First-principles data

## clean monoclinic HfO$_{2}$(001) surface, surface Hf atom (bonded to 5 O and H, and to C of the adsorbate; 0.8 Å below the adsorbate-free surface's top heavy atom) beside intact adsorbed ZnEt2, coverage 0.95 per nm²
HSE06 ΔSCF on r2SCAN+rVV10 geometries results
remark: its lab check passed, but had no case like this; the surface is metastable, as it has a lower form; less sure for a transition metal in a compound
E$_{B}$(Hf 4f7/2) − E$_{B}$(substrate Hf 4f7/2): 0.27 eV